{"compound": "Cr₂WMoN₄", "space_group": "Pmm2, #25", "system": "+1.5% equibiaxial strain in (001)", "method": "PBE", "density of states within about 0.2 eV of the Fermi level [states/eV per atom]": 0.548, "spin polarisation near the Fermi level [%]": 40.36, "largest spin moment on one atom [μB]": 1.638}
{"compound": "W₃Mo", "space_group": "P2/m, #10", "system": "-2.4% equibiaxial strain in (100)", "method": "AM05", "density of states within about 0.2 eV of the Fermi level [states/eV per atom]": 0.485, "mean Fermi velocity [10⁵ m/s]": 7.456}
{"compound": "L12 AuCu3", "space_group": "Pm-3m", "system": "-1.6% biaxial strain in the (001) plane", "method": "r2SCAN", "density of states within about 0.2 eV of the Fermi level [states/eV per atom]": 0.269, "energy relative to the unstrained cell [meV/atom]": 3.580, "mean in-plane stress, positive in tension [GPa]": -2.823}
{"compound": "CuBiOTe", "space_group": "P4/nmm, #129", "system": "-1% equibiaxial strain in (001)", "method": "PBE", "density of states within about 0.2 eV of the Fermi level [states/eV per atom]": 0.095, "energy relative to the unstrained cell [meV/atom]": 1.628, "mean in-plane stress, positive in tension [GPa]": -1.211}
{"compound": "Gd₂SeP", "space_group": "R3̄m, #166", "system": "+1% equibiaxial strain in (0001)", "method": "PBE", "remark": "doubtful", "density of states within about 0.2 eV of the Fermi level [states/eV per atom]": 0.552}
{"compound": "Pd₂Ge", "space_group": "P6₃/mmc, #194", "system": "7.5 GPa", "method": "PBE", "density of states within about 0.2 eV of the Fermi level [states/eV per atom]": 0.509}
{"compound": "Fe₃Sn", "space_group": "P6₃/mmc, #194", "system": "NM calculation", "method": "PW91", "density of states within about 0.2 eV of the Fermi level [states/eV per atom]": 2.945}
{"compound": "TaPtS₄", "space_group": "P2/m, #10", "system": "1 GPa", "method": "LDA", "density of states within about 0.2 eV of the Fermi level [states/eV per atom]": 0.552}
{"compound": "TaTiPd₂Si₄", "space_group": "Pm, #6", "system": "2.5 GPa", "method": "LDA", "density of states within about 0.2 eV of the Fermi level [states/eV per atom]": 0.370}
{"compound": "GaInB₂As₄", "space_group": "P4/mmm, #123", "method": "r2SCAN", "remark": "doubtful", "density of states within about 0.2 eV of the Fermi level [states/eV per atom]": 0.494}
{"compound": "TiWPS", "space_group": "P6̄m2, #187", "method": "LDA", "density of states within about 0.2 eV of the Fermi level [states/eV per atom]": 0.735}
{"compound": "Li₃CrS₄", "space_group": "P4̄3m, #215", "method": "LDA", "density of states within about 0.2 eV of the Fermi level [states/eV per atom]": 0.432, "spin polarisation near the Fermi level [%]": 99.65, "largest spin moment on one atom [μB]": 0.905}
{"compound": "LiCaAgAl", "space_group": "F-43m", "method": "WC", "density of states within about 0.2 eV of the Fermi level [states/eV per atom]": 0.563, "mean Fermi velocity [10⁵ m/s]": 4.615}
{"compound": "WMoP2Br2", "space_group": "P-6m2", "system": "at 1 GPa", "method": "optB88-vdW", "density of states within about 0.2 eV of the Fermi level [states/eV per atom]": 0.973}
{"compound": "L12 VPt₃", "system": "ε_biax = -1.5% in the (111) plane, all other strains zero", "lab value": "unstrained VPt3 (phase not stated): ordered moment = 1 μB (for V, 1.7 K, atomically ordered)", "method": "PBE", "density of states within about 0.2 eV of the Fermi level [states/eV per atom]": 1.079, "spin polarisation near the Fermi level [%]": 72.46, "largest spin moment on one atom [μB]": 1.415, "energy relative to the unstrained cell [meV/atom]": 13.02, "mean in-plane stress, positive in tension [GPa]": -9.525}
{"compound": "Pb₂GeSn", "space_group": "P4̄m2, #115", "method": "vdW-DF-cx", "density of states within about 0.2 eV of the Fermi level [states/eV per atom]": 0.210, "mean Fermi velocity [10⁵ m/s]": 6.405, "shear modulus (Hill average) [GPa]": 14.67, "Young's modulus (Hill average) [GPa]": 38.88, "elastic constant C11 [GPa]": 59.04, "elastic constant C12 [GPa]": 20.91}